Calculated properties

| Crystal | Symmetry | System | Method | Remark | Result |
|---|---|---|---|---|---|
| Pb$_{3}$SnTi$_{2}$O$_{9}$ | Cmmm | - | PBE+U | doubtful | electron effective mass m* 0.31 mₑ |
| InAgSi$_{2}$O$_{6}$ | I-42m | at a pressure of 8 GPa | DFT-PBE | - | mean atomic volume 9.2 Å3/atom |